Computed values

γ-MoC [P-6m2] (at 9 GPa) was studied in DFT (PBE), where its density of electronic states g(E) within roughly 0.2 eV on either side of the Fermi level equals 0.210 states/eV per atom, its mean Fermi velocity ⟨v_F⟩ equals 5.652 10⁵ m/s, its free-carrier plasma energy averaged over all directions equals 4.266 eV, its basal-plane Drude plasma energy ħω_p equals 4.423 eV, its intraband plasma frequency ω_p (E ∥ c) equals 3.933 eV and its directionally averaged resistivity–mean free path product equals 16.23 10⁻¹⁶ Ω m².
Within DFT (PBEsol), LiTiTe2 [P-3m1] is found to have a basal-plane ρλ of 14.99 10⁻¹⁶ Ω m².
BaCuHfO4 [I4mm] was studied in PET-OMat-S (machine-learned potential) (remark: without LO-TO splitting), where its highest optical phonon frequency at Γ equals 616 cm-1.
Within DFT (PBEsol), ZrTi7Si8 [Amm2] (-0.8% biaxial strain in the (100) plane) is found to have a V/N of 15 Å3/atom.